Crystal & Space group & Method & Remark & DOS near E$_{F}$ (about ±0.2 eV) [states/eV per atom] \\
\hline
Mo3Ir2 & P4/mmm & SOGGA11 & - & 0.527 \\
orthorhombic Mn$_{2}$Fe$_{5}$Pd & Imm2 & HSE06 hybrid DFT & not the ground state; doubtful: the cells may be in different spin or electronic states, so their differences needn't come from the stated change & 0.503 \\
cubic Ba$_{2}$SrIrSe$_{6}$ & Fm-3m & r2SCAN meta-GGA & doubtful: a missing or small moment may come from starting with too little spin, or none & 1.373 \\
rhombohedral Ag$_{3}$Cu$_{2}$NiSb$_{2}$ & R3m & DFT-LDA & - & 0.236 \\